First-principles data

With HSE, we obtain for an O vacancy near the interface in ZrO2/SiO2/Si(001) (4.7 Å into amorphous ZrO2 from interface 3 (the second SiO2/ZrO2 interface), site bonded to 3 Zr) (remark: one site in one model; this method missed its lab check) an isotropic Zr-91 hyperfine coupling of the atom with the most spin (charge state +1) of -272.5 MHz.